Formula  Space group  experimental value  Functional  Result
α-WO3  P4/ncc, no. 130  WO3 (monoclinic, P21/c): formation enthalpy -842.7 kJ/mol, or -2.184 eV/atom (298 K)  r2SCAN meta-GGA  formation energy -2.3 eV/atom
Heusler Zn2AuAg  -  -  r2SCAN meta-GGA  width of the hyperbolic range of photon energy 0.00 eV; chroma C* 25; lightness L* 84; redness a* 23; yellowness b* 8; least plasma energy over polarisations 9.30 eV
Cs2GeCl4  Pnma, no. 62  -  HSE06 hybrid DFT  calculated band gap 4.3 eV
BeZnSi2O6  C222, no. 21  -  r2SCAN meta-GGA  calculated band gap 4.7 eV
CoScSi  Pnma, no. 62  -  r2SCAN meta-GGA  formation energy -0.8 eV/atom
PbTa2O6  P-31m  -  HSE06 hybrid DFT  calculated least direct gap 4.50 eV; density 8.38 g/cm³; energy above competing phases 14 meV/atom
AlPO4  C2221  -  HSE06 hybrid DFT  calculated least direct gap 7.58 eV
Hg2AgAsCl2  I-42d, no. 122  -  r2SCAN+D4  formation energy -0.4 eV/atom
AlGaO3  R-3, no. 148  -  time-dependent LDA  main peak of electron energy loss by TDDFT 24.6 eV
Cs2Ca(SeO3)2  R-3m  -  r2SCAN+rVV10  density 4.50 g/cm³; energy above competing phases -23 meV/atom; cohesive energy 4.26 eV/atom
BiGaO3  Cm  -  DD-r2SCANH with spin-orbit coupling  calculated band gap 3.6 eV
AgIF4  I4/mcm  -  r2SCAN+D4  field gradient Vzz at I -232.24 10²¹ V/m²; asymmetry η of the gradient at I 0.01; frequency of ¹²⁷I's highest NQR line 1159.0 MHz